Computed values

MoWSSe3 in Cm, #8
functional: PBE+D3(BJ)
lowest optical phonon frequency at Γ (imaginary shown as negative): 107.3 1/cm
direction-averaged optical dielectric constant: 13.58
direction-averaged n(0): 3.685

anti-CdCl2-type Cs2O, biaxial ε_∥ = -0.75%, (0001) plane
functional: revPBE+D3(BJ)
lowest optical phonon frequency at Γ (imaginary shown as negative): 51.58 1/cm

GaTe, atomically thin sheet, under an in-plane biaxial strain of +1.5%
functional: DFT (r2SCAN)
lowest optical phonon frequency at Γ (imaginary shown as negative): 44.37 1/cm

2H-WSSe in P63mc, #186, +2% (0001) biaxial strain, out-of-plane dimension fixed
functional: rev-vdW-DF2
lowest optical phonon frequency at Γ (imaginary shown as negative): 21.54 1/cm

GaSc6N7 in C2/m, #12
functional: SevenNet-0 (machine-learned potential)
lowest optical phonon frequency at Γ (imaginary shown as negative): 110.5 1/cm

Co3LaBa2O7 in Pmmm, #47
functional: PET-OMat-S (machine-learned potential)
lowest optical phonon frequency at Γ (imaginary shown as negative): 62.84 1/cm

NbTa2P3 in P-6, #174
functional: PET-OMat-S (machine-learned potential)
lowest optical phonon frequency at Γ (imaginary shown as negative): 17.09 1/cm

Th2SbN2 in I4/mmm, #139, biaxial ε_∥ = -1%, (001) plane
functional: CHGNet 0.3.0 (machine-learned potential)
lowest optical phonon frequency at Γ (imaginary shown as negative): 56.46 1/cm